DFT results

Formula & Symmetry & Method & Remark & Result \\
\hline
Pt5Ni & P4/mmm & DFT-r2SCAN & doubtful & lowest optical phonon frequency at Γ (imaginary shown as negative) 57.21 cm^-1 \\
NaC$_{2}$O$_{2}$ & C2/m & DFT-PBEsol & - & electron effective mass m* 2.60 m₀ \\